| compound | space group | case | method | remark | result |
|---|---|---|---|---|---|
| zinc-blende ZnSe | - | Mn_i diffusion, q = +2, unpaired electrons: 5 | DFT (r2SCAN) | - | migration barrier (in all three dimensions) 0.69 eV |
| zinc-blende ZnS | - | Pt_i diffusion, q = 0 | DFT (r2SCAN) | - | migration barrier (in all three dimensions) 1.05 eV |
| Hf2Y2N3 | C2/m | V_N migration, path: the easiest | r2SCAN on a learned potential's paths | - | migration barrier 2.90 eV |
| zinc-blende InP | - | diffusion of In-site Ga via In vacancies, q = -3 | DFT (r2SCAN) | this method missed its lab check | migration barrier (in all three dimensions) 2.27 eV |
| monoclinic ZrO2 | - | C_i diffusion, q = -2 | hybrid DFT (HSE06) | - | migration barrier (within the (1 0 0) plane) 1.99 eV |
| AlB2 | P6/mmm | B_i diffusion, path: the easiest | r2SCAN on a learned potential's paths | - | migration barrier 0.61 eV |
| θ-Al2O3 | - | Cl_i diffusion, q = +1 | RPA+ on HSE06's orbitals | this method missed its lab check | migration barrier (along [0 1 0]) 0.27 eV |
| rhombohedral TaLiO3 | - | Na_i diffusion, q = +1 | DFT (r2SCAN) | - | migration barrier (in all three dimensions) 2.26 eV |
| bulk 2H-WSe2 | - | Co_i diffusion, q = +1, unpaired electrons: 2 | hybrid DFT (HSE06) | this method missed its lab check | migration barrier (within the (0 0 1) plane) 0.60 eV |
| MgO | - | Cl migration by the interstitial mechanism, rock-salt, charge -1 | DFT (r2SCAN) | this method missed its lab check | migration barrier (in all three dimensions) 1.01 eV |
| Ca4EuO10B3 | Cm | V_Ca migration, ion charge: 2, path: the easiest | r2SCAN on a learned potential's paths | - | migration barrier 0.75 eV |
| CdTe | - | H migration by the interstitial mechanism, zinc-blende, charge +1 | CCSD(T) embedded in RPA+ | this method missed its lab check | migration barrier (in all three dimensions) 0.71 eV |
| α-quartz SiO2 | - | H_i diffusion, q = -1 | RPA+ on HSE06's orbitals | this method missed its lab check | migration barrier (along [0 0 1]) 0.33 eV |
| wurtzite AlN | - | V_Al migration, q = -3 | RPA+ on r2SCAN's orbitals | not checked against measurements | migration barrier (one hop, over the second shortest distance, 3.11 Å) 2.12 eV |
| zinc-blende ZnTe | - | Pd_i diffusion, q = 0 | hybrid DFT (HSE06) | - | migration barrier (in all three dimensions) 0.20 eV |
| hexagonal La2O3 | - | Ag_i diffusion, q = +1 | DFT (r2SCAN) | - | migration barrier (within the (0 0 1) plane) 0.85 eV; upper bound on the migration barrier (in all three dimensions) 1.82 eV |
| bulk 2H-MoS2 | - | Ar_i diffusion, q = 0 | CCSD(T) embedded in RPA+ | r2SCAN's barrier changed by -0.35 eV from the smaller supercell to the larger, so it may not be converged in the cell's size; r2SCAN's value in the smaller cell, where this and the later corrections are taken, differs from the larger cell's by 0.34 eV; The program warned of gap_may_close; this method missed its lab check | migration barrier (within the (0 0 1) plane) 1.48 eV |
| zircon-type HfSiO4 | - | N_i diffusion, q = +3 | hybrid DFT (HSE06) | this method missed its lab check | migration barrier (in all three dimensions) 2.72 eV |
| GaP | - | Si migration by the vacancy mechanism, zinc-blende, on Ga's site, paired with a vacancy of Ga, charge -2 | CCSD(T) embedded in RPA+ | this method missed its lab check | migration barrier (in all three dimensions) 2.58 eV |
| wurtzite BeO | - | Zr_i diffusion, q = +2 | hybrid DFT (HSE06) | If the spin changes on the way, to 2 unpaired electrons, the barrier in r2SCAN could be as low as 1.98 eV | migration barrier (within the (0 0 1) plane) 2.03 eV |
| bixbyite In2O3 | - | diffusion of In-site Ga via In vacancies, q = -3 | RPA+ on HSE06's orbitals | this method missed its lab check | migration barrier (in all three dimensions) 1.91 eV |
| anatase TiO2 | - | diffusion of O-site Cl via O vacancies, q = +3 | RPA+ on r2SCAN's orbitals | The r2SCAN search in 96 sites also met a path whose top is at only about 1.5 eV; this method missed its lab check | migration barrier (in all three dimensions) 1.72 eV |
| rock-salt TiC | Fm-3m | C migration by the vacancy mechanism, path: the easiest | r2SCAN on a learned potential's paths | - | migration barrier 4.34 eV |
| diamond-cubic C | - | As_i diffusion, q = +1, unpaired electrons: 2 | DFT (r2SCAN) | If the spin changes on the way, to 0 unpaired electrons, the barrier in r2SCAN could be as low as 7.98 eV; If the spin changes on the way, to 0 unpaired electrons, the barrier in HSE06 could be as low as 7.86 eV | migration barrier (in all three dimensions) 8.35 eV |
| Y2O3 | - | Si migration by the vacancy mechanism, bixbyite, on Y's site, paired with a vacancy of Y, charge -2 | hybrid DFT (HSE06) | this method missed its lab check | migration barrier (in all three dimensions) 2.88 eV |
| 4H-SiC | - | Mg_i diffusion, q = +2 | hybrid DFT (HSE06) | - | migration barrier (within the (0 0 1) plane) 2.52 eV |
| rutile GeO2 | - | Li_i diffusion, q = +1 | DFT (r2SCAN) | this method missed its lab check | migration barrier (along [0 0 1]) 0.00 eV |
| Al2CaO4 | P21/m | V_Ca migration, ion charge: 2, path: the easiest | r2SCAN on a learned potential's paths | - | migration barrier 1.39 eV |
| Ca6Zn16N | Im-3m | Zn migration by the interstitial mechanism, path: the easiest | r2SCAN on a learned potential's paths | - | migration barrier 0.05 eV |
| bulk 2H-WS2 | - | diffusion of S-site Cl via S vacancies, q = +1 | hybrid DFT (HSE06) | At the highest saddle the closed shell isn't the lowest electronic state; this method missed its lab check | migration barrier (at least along [1 0 0]) 3.39 eV |
| cuprite Cu2O | - | Ge_i diffusion, q = +2 | DFT (r2SCAN) | - | migration barrier (in all three dimensions) 0.34 eV |
| TaC | Fm-3m | Pt migration by the vacancy mechanism, rock-salt, on Ta's site, paired with a vacancy of Ta | DFT (r2SCAN) | The search reached its limit of time before it had tried every likely hop, so a lower path is likelier than usual; The lowest form has the vacancy as far from the guest as the definition allows, so they may repel, and be kept together only by the definition | migration barrier (in all three dimensions) 4.07 eV |